{"formula": "NbReS₈W₂", "sg": "Pmm2", "xc": "rev-vdW-DF2", "lattice constant a [Å]": 3.181, "lattice constant b [Å]": 12.39, "lattice constant c [Å]": 5.512}
{"formula": "zirconium carbosulfide MAX phase", "case": "(11-20) slab, 5.1 Å film", "xc": "GGA-PBEsol", "surface energy [J/m²]": 2.43}
{"formula": "scandia", "sg": "R-3c", "case": "Sn_Sc defect, 25% Sn", "xc": "DFT-LDA", "remark": "doubtful: the moment doesn't fit the electron count, so bands are partly filled on this k-mesh", "net spin moment of the cell [μB]": 0.749, "largest spin moment on one atom [μB]": 0.431}
{"formula": "rock salt lithium chloride", "case": "(110) slab, 12.6 Å film", "xc": "PBE+D3", "remark": "doubtful: it includes the strain energy of another functional's geometry", "surface energy [J/m²]": 0.61}
{"formula": "L11 CuNi", "sg": "R-3m", "case": "Va_Cu[0] defect, 32-atom cell, Cu-rich", "xc": "PET-OMat-S (machine-learned potential)", "defect formation energy [eV]": 1.36}
{"formula": "AgAl₅", "sg": "C2/m", "case": "Zn_Ag defect, 1 in 6", "xc": "GGA-PBEsol", "substitution energy [eV]": 0.28}
{"formula": "ordered Hf₀.₅Ti₀.₅O₂", "sg": "P2₁", "case": "(001) slab, 5.0 Å film", "xc": "DFT-LDA", "ionization potential [eV]": 5.01}
{"formula": "BaHfN₂", "sg": "R3m", "case": "(11-20) slab, 5.5 Å film", "xc": "HSE06 hybrid DFT", "ionization potential [eV]": 3.25}
{"formula": "Li3AgPCl", "sg": "R3m", "case": "(11-20) surface, 14.2 Å film", "xc": "r2SCAN meta-GGA", "remark": "doubtful: it includes the strain energy of another functional's geometry", "surface energy [J/m²]": -0.58}
{"formula": "CGe₂Si", "sg": "Cm", "xc": "GFN1-xTB (tight binding)", "density of states within about 0.4 eV of the Fermi level [states/eV per atom]": 0.070}
{"formula": "La2Ni2In", "sg": "P4/mbm", "xc": "PET-OMat-S (machine-learned potential)", "energy of formation [eV per atom]": -0.45}
{"formula": "alpha-quartz silicon dioxide", "case": "(0001) slab, 10.9 Å film", "xc": "DFT-LDA", "ionization potential [eV]": 8.62, "observed": "SiO2 (amorphous): ionisation energy 9.4 eV"}
{"formula": "titanium monosilicide", "sg": "Cmmm", "case": "(010) slab, 4.2 Å film", "xc": "GGA-PBEsol", "remark": "doubtful: it includes the strain energy of another functional's geometry", "surface energy [J/m²]": 1.38}
{"formula": "ordered Hf₀.₅Ti₀.₅Se₂", "sg": "C2/m", "case": "2D sheet, 3 layers", "xc": "r2SCAN+D3(BJ)", "ionization potential [eV]": 5.57}
{"formula": "CdO₆Sn₂Zn", "sg": "Cm", "xc": "GGA-PBE", "shear modulus (Hill average) [GPa]": 52.98, "Young's modulus (Hill average) [GPa]": 135.2, "highest zone-centre vibration of the computed cell [cm⁻¹]": 667.5, "energy of mixing from ZnSnO3 and CdSnO3 in the C2/m structure [meV/atom]": 5.660, "Poisson's ratio (Hill average)": 0.276, "longitudinal speed of sound in a polycrystal [km/s]": 5.250}
{"formula": "Hf₅Sc", "sg": "P-62m", "case": "(10-10) slab, 14.3 Å film", "xc": "GGA-PBEsol", "density of states within about 0.2 eV of the Fermi level [states/eV per atom]": 0.820}